Calculated properties

* β-gallium sesquioxide, P_O defect, O site in a shell of 3 Ga, mean radius 1.91 Å, charge states +1 and 0 with net moments of 0 μB and 1 μB respectively, the +1 state being metastable: r²SCAN (remark: a lower electronic state was found; one charge is never the lowest (negative U); such energies were too low in their lab check) vertical optical ionization energy, electron to the conduction band, initial charge state 0 2.85 eV
* baddeleyite (zirconium(IV) oxide), Fe_Zr defect, net magnetization 4 μB (q = 0), 5 μB (q = -1): HSE06 (remark: the spin is unsure; the host also self-traps holes; such energies were too low in their lab check) vertical photoionization energy for hole emission from charge state 0 2.04 eV
* α-quartz germanium(IV) oxide, F_O defect, net magnetization 0 μB (q = +1), 1 μB (q = 0): HISS (remark: one charge is never the lowest (negative U); such values missed their lab check) vertical optical ionization energy, electron to the conduction band, initial charge state 0 4.09 eV, vertical transition energy for radiative hole capture, initial charge state 0 2.83 eV
* hexagonal La2O3 (P-3m1), interstitial O, net spin 1 μB at charge +1 and 0 μB at charge 0: DD-r²SCAN (remark: one charge is never the lowest (negative U); the host also self-traps holes; such values missed their lab check) vertical photoionization energy for hole emission from charge state +1 2.28 eV
* α-aluminum(III) oxide (R-3c), (La_Al + Vac_O) complex, net magnetization 1 μB (q = -1), 0 μB (q = -2): DD-r²SCAN (remark: the spin is unsure; a lower electronic state was found; such values missed their lab check) vertical optical ionization energy, electron to the conduction band, initial charge state -2 2.19 eV, vertical transition energy for radiative hole capture, initial charge state -2 7.96 eV
* monoclinic hafnium(IV) oxide (P21/c), (W_Hf + H_i) complex, M_tot = 2 μ_B at q = -1, M_tot = 1 μ_B at q = -2, metastable state at q = -1: HSE06 (remark: such energies were too low in their lab check) vertical optical ionization energy, electron to the conduction band, initial charge state -2 2.38 eV